{"compound": "LuNiAl4 intermetallic", "space_group": "Cmcm, orthorhombic", "system": "r2SCAN-relaxed structure, a < c < b", "method": "HSE06", "ballistic conductance per area (across the (111) plane) [×10¹⁵ S/m²]": 0.539}
{"compound": "OH-terminated a-WO3 (4.1 OH/nm²) as a model for tungsten native oxide", "system": "reaction O-H* + Ru(EtCp)2 → O-Ru(EtCp)* + EtCpH (Ru(EtCp)2 = bis(ethylcyclopentadienyl)ruthenium) at a full inhibitor layer of butylphosphonic acid (bound by BuPO3H2 + OH* → PC4H10O3* + H2O; 1.4 per nm²), cell footprint 1.46 nm², gas pressure set to 10 Pa", "method": "transition-state theory on HSE06-D3(BJ)//r2SCAN+rVV10", "remark": "not checked against measurements; an upper limit; from a constrained structure, not a true saddle; its electronic state is in doubt; one patch of a glass that a learned potential made; with estimated vibrations", "Arrhenius activation energy of the reaction from the adsorbed state (250 °C) [eV]": 1.46, "log10 of the rate constant of the reaction from the adsorbed state in s⁻¹ (250 °C)": -0.9}
{"compound": "4H-SiC", "system": "O_C–N_C, ground-state configuration in each charge state", "method": "HSE06", "remark": "its two charges lie on unlike sites or axes; not checked against measurements", "transition level above valence band (+1/-1) [eV]": 2.85, "pressure coefficient of the transition level's height above the valence band (+1/-1) [meV/GPa]": 13, "pressure coefficient of the transition level's depth below the conduction band (+1/-1) [meV/GPa]": -10}
{"compound": "the gas-phase reaction Ru(C2H5)Cp(CO)2 + Si(OH)(NH2)3 → Ru(OSi(NH2)3)(C2H5)(CO)2 + CpH", "system": "second reactant: a molecular model of a silanol on nitride; surface modeled: silicon nitride", "method": "transition-state theory with Eckart tunneling on PBE0-D3(BJ)//ωB97X-D3(BJ)", "remark": "not checked against measurements; another of the model's groups binds in the highest saddle, which may lie too low; part of the path wasn't followed, so the barrier may be higher", "log10 of the rate constant in cm³ molecule⁻¹ s⁻¹ (100 °C, high-pressure limit)": -27.0, "log10 of the rate constant in cm³ molecule⁻¹ s⁻¹ (200 °C, high-pressure limit)": -25.0, "log10 of the rate constant in cm³ molecule⁻¹ s⁻¹ (300 °C, high-pressure limit)": -23.7, "log10 of the rate constant in cm³ molecule⁻¹ s⁻¹ (400 °C, high-pressure limit)": -22.7}
{"compound": "aqueous-phase Si–Cl bond scission in SiCl3-Cl by water (aided by HF)", "system": "plus 3 explicit H2O, etchant conc. 1 M, proceeding associatively", "method": "DLPNO-CCSD(T)/CBS//B3LYP-D4 plus ωB97M-V/SMD solvation", "remark": "this method missed its lab check", "Gibbs energy barrier at 25 °C (largest rise from the reactants or any minimum reached first) [kJ/mol]": 68.9, "log10 of the Eyring rate per bond in s⁻¹ (25 °C, 1 mol/L of etchant)": 0.7}
{"compound": "hcp Ru(0001) with a flat, clean surface", "system": "primitive surface cell", "method": "LAK + Boltzmann transport", "remark": "the same calculation in r2SCAN missed its lab check", "diffuseness 1 - p of electron scattering (share of drift momentum lost, 0 if specular)": 0.035, "added resistivity times thickness per surface of a thick film [μΩ cm nm]": 0.25, "diffuseness 1 - p of electron scattering (share of drift momentum lost, 0 if specular) (before relaxation)": 0.037, "added resistivity times thickness per surface of a thick film (if it were fully diffuse) [μΩ cm nm]": 7.17}
{"compound": "gaseous aluminium trifluoride (AlF3)", "system": "Al atom (bonded to 3 F), isolated molecular species", "method": "RPBE ΔSCF on r2SCAN+rVV10 geometries", "remark": "its lab check passed, but lacked some of these elements", "core-level Al 2p3/2 binding-energy shift (relative to Al bonded to 3 Cl in gaseous AlCl3) [eV]": 0.96}
{"compound": "layered perovskite Sr2TiO4 (Ruddlesden-Popper) with 1 La in place of Sr and 1 Sc in place of Ti for every 4 formula units", "system": "most favorable arrangement found, P1 symmetry, no external stress", "method": "r2SCAN+rVV10", "remark": "not checked against measurements", "computed band gap [eV]": 2.3}
{"compound": "hexagonal ZrP", "space_group": "P6_3/mmc, hexagonal", "system": "r2SCAN-optimized geometry", "method": "r2SCAN with spin–orbit coupling + Boltzmann transport with a constant relaxation time", "remark": "the same calculation in r2SCAN missed its lab check on Hall coefficients for a constant mean free path", "ordinary weak-field Hall coefficient at 295 K (negative if electron-like) (field along a) [×10⁻¹⁰ m³/C]": -17.0, "ordinary weak-field Hall coefficient at 295 K (negative if electron-like) (field along c) [×10⁻¹⁰ m³/C]": -5.12, "ordinary weak-field Hall coefficient at 295 K (negative if electron-like) (averaged over directions) [×10⁻¹⁰ m³/C]": -13.1}
{"compound": "gaseous W(vinyl)F5", "system": "name: pentafluoro(vinyl)tungsten", "method": "binary-encounter-Bethe (BEB) theory on Hartree-Fock orbitals with an ωB97M-V threshold", "remark": "not checked against measurements; Hartree-Fock's electronic state may differ from DFT's", "peak total electron-impact ionization cross section [Å²]": 11.9, "electron energy at the peak of the ionization cross section [eV]": 108}
{"compound": "O_i in a-In-Zn-O (In:Zn = 5:1)", "system": "EF = E_CBM, μ_O = ½E(O2), peroxide site, bond lengths at q = 0: O(1)–Zn 1.95 Å, O(1)–In 2.36 Å, O(2)–Zn 2.12 Å, O(2)–In 2.15 Å", "method": "DD-PBE0", "remark": "a learned potential made the glass; not checked against measurements, and a related check on crystals missed; one site in one model", "formation energy (charge 0) [eV]": 0.45, "formation energy (charge -2) [eV]": -0.71}
{"compound": "indium zinc oxide (amorphous, 1 In per 3 Zn)", "system": "In atom (bonded to 6 O; 3.68 Å from the defect) at an O vacancy holding one H (charge +1; as H on metal; the missing O was bonded to 2 In and 2 Zn; nearest metals Zn at 1.8 Å, In at 2.2 Å, In at 2.4 Å, Zn at 2.6 Å and Zn at 3.0 Å)", "method": "r2SCAN", "remark": "not checked against measurements; a learned potential made the glass; without the cell's charged background, about 0.2 eV higher per unit of positive charge; with the core hole its sign may differ", "initial-state In 1s binding-energy shift (relative to its element's mean in the defect-free film) [eV]": 0.32, "initial-state In 1s binding-energy shift (relative to the same atom without the defect) [eV]": -0.03}
{"compound": "anosovite-type Ta3N5", "system": "W_i", "method": "HSE06", "remark": "a lower state may be missing; spin-orbit coupling matters here, and is left out; less sure for a partly filled d or f shell; a charge may not be stable; this method missed its lab check", "transition level above valence band (+5/+4) [eV]": 1.20, "transition level below conduction band (+5/+4) [eV]": 1.07}
{"compound": "bare Cu(100)", "system": "reaction BuSH → SBu* + H* (by S-H scission; BuSH = butanethiol), 1.01 nm² cell, gas at 10 Pa", "method": "transition-state theory on optB88-vdW//r2SCAN+rVV10", "remark": "r2SCAN+rVV10 missed its lab check on sticking probabilities", "Arrhenius activation energy of the reaction from the adsorbed state (250 °C) [eV]": 0.38, "log10 of the rate constant of the reaction from the adsorbed state in s⁻¹ (250 °C)": 9.5, "log10 of the reverse rate constant in s⁻¹ (250 °C)": 1.5, "log10 of the reaction probability per collision (250 °C)": 0.0}
{"compound": "Mo", "space_group": "Im-3m, cubic", "system": "vacancy-trapped helium, He adjacent to 14 Mo", "method": "r2SCAN", "shortest He-Mo distance [Å]": 2.74, "distance of He from the nearest ideal Mo site (a vacated one) [Å]": 0.00}
{"compound": "am-InGaZnO4 with a surface OH concentration of 6.9 per nm²", "system": "Al atom (bonded to O and 2 C, and to O of the surface) of intact adsorbed AlMe2(OiPr), surface concentration Γ = 0.86 nm⁻²", "method": "PBEsol ΔSCF on r2SCAN+rVV10 geometries", "remark": "its lab check passed, but had no case like this; one small patch, and a learned potential made the glass; the surface is metastable, as it has a lower form; its calibration, in a metal, may not carry over; a bond of the surface opens", "core-level Al 2p3/2 binding energy (from the vacuum level of the adsorbate-free surface, calibrated to one measured line) [eV]": 77.58}
{"compound": "amorphous In-Ga-Zn oxide (In:Ga:Zn = 3:2:1)", "system": "In atom (bonded to 4 O and 1 H; to 5 O without the defect; 1.89 Å from the defect) at interstitial H (charge -1; as H on metal; nearest metals Zn at 1.8 Å, In at 1.9 Å, Ga at 2.9 Å, Zn at 3.1 Å and In at 3.1 Å)", "method": "HSE06 on r2SCAN geometries", "remark": "such values missed their lab check, which had only other elements; a learned potential made the glass; usually not the lowest form at this charge", "quadrupole coupling C_Q of ¹¹⁵In [MHz]": 264}
{"compound": "the gas-phase reaction [Cd(OH)2]2 → 2 Cd(OH)2", "method": "a collision-limit estimate on ωB97M(2)//PBE0-D3(BJ)", "remark": "not checked against measurements; a structure keeps a stray imaginary mode", "log10 of an upper bound on the high-pressure rate constant in s⁻¹ (200 °C)": 1.7, "log10 of an upper bound on the high-pressure rate constant in s⁻¹ (300 °C)": 4.5, "log10 of an upper bound on the high-pressure rate constant in s⁻¹ (400 °C)": 6.4}
{"compound": "polar o-ZrO2 with 6.25% of the cations replaced by Al and 1.56% of the O sites left vacant as compensation", "system": "film orientation (111), +1% biaxial strain, Zr30Al2O63 simulation cell, one quasi-random structure", "method": "r2SCAN", "remark": "not checked against measurements", "mean static permittivity (at fixed strain)": 29.4, "static permittivity normal to the film (at fixed strain)": 30.9, "mean optical permittivity": 4.90, "static permittivity along the long axis a (at fixed strain)": 21.6, "static permittivity along b (at fixed strain)": 31.2, "static permittivity along the polar axis c (at fixed strain)": 35.3}
{"compound": "SiH3Cl adsorbed on the silicon-terminated (112) face of tetragonal MoSi2 already covered with 12.1 oxygen atoms per square nanometer", "system": "simulation cell of 1.24 nm² in the surface plane", "method": "rev-vdW-DF2", "remark": "this method missed its lab check on clean surfaces; the surface itself rearranges; the layer has a lower arrangement that the search missed; may include a further rebuilding of the surface; it binds differently on the clean surface", "change in adsorption energy from the clean surface (positive if weaker) [eV]": -0.22}
{"compound": "BN", "space_group": "F-43m", "system": "Ge on B's site, charge +1, no free-carrier scattering, 1e20 defects/cm³", "method": "PBEsol (partly with r2SCAN force constants) + T-matrix and Boltzmann transport", "remark": "the same calculation in r2SCAN missed its lab check on dopants that give free carriers; from a small supercell, whose images affect the defect strongly", "mean phonon-defect scattering rate from the mass change alone (3 THz) [ns⁻¹]": 0.73, "mean phonon-defect scattering rate from the mass change alone (4 THz) [ns⁻¹]": 3.0, "mean phonon-defect scattering rate from the mass change alone (6 THz) [ns⁻¹]": 39, "mean phonon-defect scattering rate from the mass change alone (8 THz) [ns⁻¹]": 460, "mean phonon-defect scattering rate from the mass change alone (12 THz) [ns⁻¹]": 98, "mean phonon-defect scattering rate from the mass change alone (16 THz) [ns⁻¹]": 66}
{"compound": "ferroelectric Pca2_1 Hf0.5Zr0.5O2(001) film sandwiched between Mo(110) electrodes under short-circuit conditions", "system": "8 cation planes thick, ordered alloy, bcc Mo strained to fit the film, abrupt single-domain model, polarization counted from cubic fluorite, with Nb in place of all the outermost cations and 1/2 O added for each outermost cation at its top interface, polarized toward the top interface, planes counted from the interface that the polarization points away from", "method": "r2SCAN+rVV10", "remark": "not checked against measurements", "density of states at the Fermi level in cation plane 7 [per eV per cation]": 0.013, "density of states at the Fermi level in cation plane 8 [per eV per cation]": 0.36}
{"compound": "diamond cubic Si", "system": "N_i–H_i, charge 0, C1 symmetry, atom: the defect's N, with 1 H and 2 Si as neighbours", "method": "r2SCAN", "remark": "the structure may be metastable in r2SCAN", "single-atom (Einstein) wavenumber (stiffest axis, with all other atoms held) [cm-1]": 996, "single-atom (Einstein) wavenumber (middle axis, with all other atoms held) [cm-1]": 953, "single-atom (Einstein) wavenumber (softest axis, with all other atoms held) [cm-1]": 199}
{"compound": "180-degree domain wall lying in (010) in ferroelectric Pca21 HfO2", "system": "ε_biax = +2% in the plane ⊥ polar axis, tetragonal pattern kept, polar layers shifted by ½ cell", "method": "r2SCAN+rVV10", "mean bond length of Hf (inside a domain) [Å]": 2.163, "mean bond length of Hf (at the wall) [Å]": 2.144, "mean bond length of Hf (at the moving wall's transition state) [Å]": 2.155}
{"compound": "an adlayer of CH3O on Ni/Si-terminated NiSi(111)", "system": "1.16 nm² cell", "method": "rev-vdW-DF2", "remark": "not checked against measurements; the surface itself rearranges; at best metastable in rev-vdW-DF2; may be far too high, as forms that rebuild the surface were set aside", "mean formation energy per adsorbate (12.1 per nm², against CH4(g), H2O(g) and H2(g)) [eV]": 0.89}
{"compound": "HfCl4 adsorbed on zinc-blende ZnS(110), with one H2S for each top Zn, a third of them split into SH and H", "system": "molecular adsorbate, areal density 0.82 nm⁻²", "method": "RPBE-D3//r2SCAN+rVV10", "remark": "not checked against measurements; at best metastable, as a reacted form is lower in r2SCAN+rVV10", "adsorption energy (negative if bound) [eV]": -0.75}
{"compound": "clean W(110) surface", "system": "reaction Hf(OtBu)4 → Hf(OtBu)3* + OtBu* (Hf(OtBu)4 = tetrakis(tert-butoxo)hafnium) at a full inhibitor layer of butylphosphonic acid (bound by BuPO3H2 → PC4H10O3* + ½ H2; 5.4 per nm²), cell footprint 1.48 nm², gas pressure set to 10 Pa", "method": "transition-state theory on rev-vdW-DF2//r2SCAN+rVV10", "remark": "not checked against measurements; a structure isn't fully relaxed; a surface atom is drawn up, over an unknown barrier; from a constrained structure, not a true saddle; the top may be a constrained point on the way into the layer; with estimated vibrations", "log10 of the rate constant of the reaction from the adsorbed state in s⁻¹ (250 °C)": -80.8}
{"compound": "amorphous oxide with a metal composition of In:Ga:Zn = 3:1:2", "system": "O atom (of a hydroxyl; neighbours In at 2.14 Å (which has 6 O), In at 2.31 Å (6 O), In at 2.46 Å (6 O); H at 0.977 Å; 0.98 Å from the defect) at interstitial H (charge +1; as a hydroxyl; nearest metals In at 2.6 Å, In at 2.7 Å, In at 2.8 Å, Ga at 2.8 Å and In at 2.9 Å)", "method": "r2SCAN", "remark": "such values missed their lab check; a learned potential made the glass", "quadrupole coupling C_Q of ¹⁷O [MHz]": -5.48, "field-gradient asymmetry η": 0.51}
{"compound": "gas-phase ion-pair formation e⁻ + Ga(CH2SiMe3)Cl2 → GaCl2⁻ + CH2SiMe3⁺ (rearranged) + e⁻", "method": "PBE0-D3(BJ)//ωB97X-D3(BJ)", "remark": "not checked against measurements", "thermochemical threshold energy at 0 K [eV]": 6.61}
{"compound": "the gas-phase reaction In(NMe2)2(OH) → In(NMe2)(OH) + NMe2", "method": "ωB97M(2)//PBE0-D3(BJ)", "remark": "not checked against measurements", "bond dissociation enthalpy at 298 K [kJ/mol]": 234.5}
{"compound": "tetragonal (P42/nmc) Hf0.5Zr0.5O2 with Mg on 6.25% of the cation sites and compensating vacancies on 3.12% of the O sites", "system": "clamped to the polar phase's (111) plane at +2% biaxial strain, in its own lowest orientation, one quasi-random Hf15Zr15Mg2O62 cell", "method": "LDA", "remark": "not checked against measurements; the tetragonal cell is distorted, and is tetragonal only on average", "shortest edge of the pseudocubic cell [Å]": 5.047, "middle edge of the pseudocubic cell [Å]": 5.053, "longest edge of the pseudocubic cell [Å]": 5.127}
{"compound": "gas-phase reaction MoMe5 → MoMe4 + Me", "method": "a collision-limit estimate on CCSD(T)//PBE0-D3(BJ)", "remark": "not checked against measurements", "log10 of an upper bound on the high-pressure rate constant in s⁻¹ (200 °C)": 2.7, "log10 of an upper bound on the high-pressure rate constant in s⁻¹ (300 °C)": 5.3, "log10 of an upper bound on the high-pressure rate constant in s⁻¹ (400 °C)": 7.2}